Computed values

Within DFT-PBEsol, a K_i center in 3C-carborundum [F-43m] (at the energy minimum of the migration path) (remark: not checked against measurements) is found to have a relaxation volume (charge +1, Fermi level at the valence band top) of 18.9 Å³ and a relaxation volume (charge +1, Fermi level at the conduction band bottom) of 18.3 Å³.
Within DFT (r2SCAN), S on O's site next to Sc on Hf's site in monoclinic HfO2 [P21/c] (in its lowest form at each charge) (remark: not checked against measurements) is found to have a relaxation volume (charge +3, Fermi level at the valence band top) of 4.6 Å³, a relaxation volume (charge +3, Fermi level at the conduction band bottom) of 7.2 Å³, a slope of the formation energy with tensile biaxial strain in the (001) plane (charge +3, Fermi level at the valence band top) of -223 meV/% and a slope of the formation energy with tensile strain under uniaxial stress along [100] (charge +3, Fermi level at the valence band top) of 18 meV/%.